Computed values

DFT-PBEsol run on Pt4Zn3Au in Fmm2 finished: average volume per atom = 14.7 Å³/atom
DFT-r2SCAN run on PtCu₂Al in P4/mmm, neutral Pt_Cu defect, 32 atoms/cell finished: average nearest-neighbor outward relaxation at the defect site = 0.031 Å, max. displacement of host atoms = 0.101 Å
DFT-PBEsol run on Cs₂NaErF₆ in I4/mmm, Rb_Cs defect, 1-in-6 replacement (remark: not the ground state; doubtful: a reported test of magnetic order or of stability may not show what is said of it) finished: net spin magnetic moment per cell = 9 Bohr magnetons
DFT-r2SCAN run on Ca₃SnSe₄, (110) thin film, ≈12-Å-thick layer, film plane {100} in the underlying cubic frame, outermost Ca exchanged for Cd finished: ionization potential (IP) = 5.01 eV
SOGGA11 run on Zn₂SnS₄ in P-42m finished: average volume per atom = 25.2 Å³/atom
r²SCAN+D4 run on Ba2SiO2S2 in P21/m, (010) surface, 12.1 Å film finished: γ_surf = 0.60 J/m^2
DFT-HSE06 run on V₅Ga₃ in Fmmm, neutral Va_Ga defect (10-fold site), supercell of 32 atoms, under vanadium-rich conditions (remark: doubtful: it includes the strain energy of another functional's geometry) finished: energy of formation = 3.04 eV
DFT-HSE06 run on SrInSn₄(010) slab in Immm, 10.5 Å slab finished: vacuum work function = 4.00 eV
DFT-HSE06 run on Zr₅AgIn₃ in P6₃/mcm finished: near-Fermi-level density of states (DOS, window half-width ≈ 0.4 eV) = 0.681 states/eV per atom
DFT-r2SCAN run on CaAg₂SiS₄ in I222 finished: absorption edge at α = 10 μm⁻¹ = 2.903 eV, R(589 nm) = 21.54 %, index of refraction at 589 nm = 2.732, 589 nm extinction coefficient = 0.027, index of refraction at 193 nm = 2.247, 193 nm extinction coefficient = 1.623
DFT (LDA) run on Mg₁₁ScB₄N₁₂ in Cm, two solute atoms far from each other finished: computed widest band gap in the vicinity of the Fermi level = 0.804 eV, computed energy separation between the highest filled and lowest empty states = 0.804 eV
r²SCAN+D3(BJ)-ATM run on Mg3ZrPt2 in Pmc21, neutral Mg-on-Pt antisite (next to 5 Mg and 4 Zr), 24-atom cell, from the pure elements finished: energy of formation = 3.29 eV
DFT-PBEsol run on Hg4N2ICl in P63/mmc finished: effective mass of electrons = 0.27 m0
r²SCAN+SOC run on TaW6Al in P4/mmm, neutral Ta vacancy, 32-atom cell finished: near-Fermi-level density of states (DOS, window half-width ≈ 0.4 eV) = 0.629 states/eV per atom
vdW-DF-cx run on Ir₄Ni(100) slab in I4/m, 14.9 Å slab finished: computed band gap = 0.00 eV
rev-vdW-DF2 run on HfTaS₂Te₂ in P3m1, neutral Ta_Te defect (next to 3 Ta), pure-element reservoirs, 24-atom supercell finished: energy of formation = 2.94 eV